| crystal | system | method | remark | result |
|---|---|---|---|---|
| α-cristobalite SiO2(101) with 4.9 single silanols per nm² | reaction O-SiH2(NEt2)* + H2O → O-SiH(NEt2)(OH)* + H2 (co-reactant's ligand exchange; following O-H* + SiH2(NEt2)2 → O-SiH2(NEt2)* + HNEt2; the grafted Si is bonded to one O of the surface), 1.63 nm² cell | r²SCAN+rVV10 | this method missed its lab check on barriers; a higher saddle may lie on the way | ΔE‡ relative to the adsorbed reactants 1.45 eV; ETS relative to the separated reactants 0.70 eV; back-reaction barrier from the surface-bound products 1.43 eV |
| (110)-oriented silicon in which every top surface atom carries one H atom | etch step (*Si)(*SiH)2Si• + CH3F(g) → (*Si)(*SiH)2SiF + CH3(g) (the dangling bond taking F from CH3F), simulation box with 1.25 nm² in-plane area | RPBE//r²SCAN+rVV10 | r2SCAN+rVV10 missed its lab check on barriers; semilocal DFT tends to lower or remove radicals' barriers | reaction barrier measured from the adsorbed initial state 0.73 eV; barrier height relative to the separated reactants 0.83 eV; energy barrier for the back reaction from the adsorbed product complex 1.53 eV; largest forward energy span between any two states of the reaction profile, including desorption 0.83 eV |
| amorphous Si3N4 surface terminated with 4.3 NH2 and 4.3 NH per nm² | etch step (*N)SiF3 + HCl(g) → *NH + SiClF3(g) (HCl breaking the last Si-N back bond; once the site has reacted with 2 HF), Si center with bond distances of 1.58, 1.58 and 1.58 Å to F and 1.67 Å to N before reaction, 1.67 Å bond cleaved, 1.16 nm² simulation cell | RPBE//r²SCAN+rVV10 | r2SCAN+rVV10 missed its lab check on barriers; a higher saddle may lie on the way; a proton is already shared or passed in the adsorbed state; its edge-sharing tetrahedra may be unusually reactive; one patch of a glass that a learned potential made; one site of one small amorphous model; the surface is metastable, as it has a lower form | reaction barrier measured from the adsorbed initial state 1.41 eV; largest forward energy span between any two states of the reaction profile, including desorption 1.41 eV |
| Ge(111), with one H on each top Ge atom | etch step (*Ge)GeHF2 + HF(g) + H2O(g) → *GeH + GeHF3(g) + H2O(g) (HF breaking the last Ge-Ge back bond, with H2O as the proton's relay), 1.25 nm² cell | RPBE//r²SCAN+rVV10 | r2SCAN+rVV10 missed its lab check on barriers; a lower path may exist | reaction barrier measured from the adsorbed initial state 1.87 eV; barrier height relative to the separated reactants 1.64 eV; energy barrier for the back reaction from the adsorbed product complex 1.50 eV |